Computed values

When La2Cr2CSi2 [I4/mmm] is calculated with PBEsol+DMFT, the largest screened d-shell local moment in the paramagnetic phase is 0.528 μ_B, the max. d-shell μ_inst is 1.968 μ_B and the quasiparticle mass enhancement factor m*/mb is 1.335. When monoclinic CuWS4 [P2/c, No. 13] (under 4 GPa) is calculated with PBEsol+DMFT, the largest screened d-shell local moment in the paramagnetic phase is 0.026 μ_B, the max. d-shell μ_inst is 0.508 μ_B and the quasiparticle mass enhancement factor m*/mb is 1.009. When trigonal SrRuFeO6 [P-31c, No. 163] (-1.5% (0001) biaxial strain) is calculated with PBEsol+DMFT, the largest screened d-shell local moment in the paramagnetic phase is 2.859 μ_B and the max. d-shell μ_inst is 3.106 μ_B. We ran PBEsol+DMFT on trigonal Nb2VS4Te2 [P3m1, No. 156] and found that its largest screened d-shell local moment in the paramagnetic phase is 0.812 μ_B, its max. d-shell μ_inst is 2.022 μ_B and its quasiparticle mass enhancement factor m*/mb is 1.437. When hexagonal Ta2Cr2AlC3 [P6_3/mmc, No. 194] (+0.5% (0001) biaxial strain) is calculated with PBEsol+DMFT, the largest screened d-shell local moment in the paramagnetic phase is 0.624 μ_B, the max. d-shell μ_inst is 2.028 μ_B and the quasiparticle mass enhancement factor m*/mb is 1.597. We ran PBEsol+DMFT on tetragonal BeMn3Te4 [P-4m2, No. 115] (remark: not the ground state) and found that its largest screened d-shell local moment in the paramagnetic phase is 4.808 μ_B and its max. d-shell μ_inst is 4.828 μ_B. We ran PBEsol+DMFT on W2CoAl3 [R-3m] and found that its largest screened d-shell local moment in the paramagnetic phase is 0.098 μ_B, its max. d-shell μ_inst is 1.343 μ_B and its quasiparticle mass enhancement factor m*/mb is 1.169. We ran PBEsol+DMFT on Ti2MoSe2Te4 [P3m1] and found that its largest screened d-shell local moment in the paramagnetic phase is 0.188 μ_B, its max. d-shell μ_inst is 1.814 μ_B and its quasiparticle mass enhancement factor m*/mb is 1.147.